{"compound": "GaInO3", "space_group": "R-3", "system": "(0001) surface, 9.4 Å film", "method": "DFT-PBEsol", "valence band maximum below the vacuum level [eV]": 6.44}
{"compound": "PbCdTe₂", "space_group": "R3̄m", "system": "(112̄0)-oriented surface, 4.4 Å thick", "method": "DFT (LDA)", "valence band maximum below the vacuum level [eV]": 5.09}
{"compound": "Ga2AlSb3", "space_group": "P3m1", "system": "(11-20) surface, 8.6 Å film", "method": "PBEsol+D3(BJ)", "valence band maximum below the vacuum level [eV]": 4.54}
{"compound": "InGaSe₂", "space_group": "R3m", "system": "2D sheet, 2 ML", "method": "HSE06@PBE", "remark": "doubtful", "valence band maximum below the vacuum level [eV]": 6.08}
{"compound": "vacancy-ordered double perovskite Rb₂SnBr₆", "space_group": "Fm3̄m", "system": "(111)-oriented surface, 18.4 Å thick", "method": "rSCAN", "valence band maximum below the vacuum level [eV]": 6.67}
{"compound": "NaLiSe", "space_group": "F-43m", "system": "(110) surface, 4.6 Å film", "method": "DFT (LDA)", "remark": "doubtful: the cells may differ in a second way, such as a distortion that only some of them made, so their differences needn't come from the stated change", "valence band maximum below the vacuum level [eV]": 4.33}
{"compound": "WSSe", "system": "Bi-on-S substitution in a sheet, site fraction 1/12", "method": "DFT-HSE06", "remark": "doubtful: the k-mesh, or the interpolation on it, may be too coarse", "valence band maximum below the vacuum level [eV]": 5.58}
{"compound": "PtSSe", "space_group": "P3̄m1", "system": "2D sheet, 1-layer slab", "method": "revPBE", "remark": "doubtful", "valence band maximum below the vacuum level [eV]": 6.25}
{"compound": "MgGeN2", "space_group": "P3m1", "system": "(11-20) surface, 4.8 Å film", "method": "DFT-PBEsol", "valence band maximum below the vacuum level [eV]": 5.28}
{"compound": "rock-salt PbTe", "space_group": "Fm-3m", "system": "(110) surface, 9.1 Å film", "method": "r2SCAN+rVV10", "valence band maximum below the vacuum level [eV]": 4.88, "observed": "PbTe (Fm-3m): ionisation energy = 5 eV (photoemission threshold)"}
{"compound": "SnPtS4", "space_group": "C2/m", "system": "sheet, 1 layer", "method": "DFT-PBE", "valence band maximum below the vacuum level [eV]": 6.25}
{"compound": "In₅GaTe₃Se₃", "space_group": "Cm", "system": "2D sheet, 2 ML", "method": "DFT-r2SCAN", "remark": "doubtful", "valence band maximum below the vacuum level [eV]": 5.49}